- As$_2$Ba$_2$Cd (space group Ibam): r²SCAN+rVV10 crystal density 5.52 g/cm³, cohesive energy (E$_{coh}$) 3.51 eV per atom
- BaHf$_2$Se$_4$ (space group P2/m): r²SCAN+rVV10 crystal density 7.04 g/cm³, energy above the lowest-energy combination of other phases 110 meV atom⁻¹, cohesive energy (E$_{coh}$) 5.44 eV per atom, DOS(E$_F$) 0.41 per eV per atom
- stannite Ag$_2$GeS$_4$Zn: r2SCAN meta-GGA crystal density 4.67 g/cm³, energy above the lowest-energy combination of other phases 30 meV atom⁻¹, cohesive energy (E$_{coh}$) 3.32 eV per atom [measured: Ag2GeS4Zn (tetragonal): density = 4.6799 g/cm³ (calculated from X-ray cell)]
- NaCo2AuO4 (space group P-6m2): r²SCAN+U crystal density 8.20 g/cm³, energy above the lowest-energy combination of other phases 8 meV atom⁻¹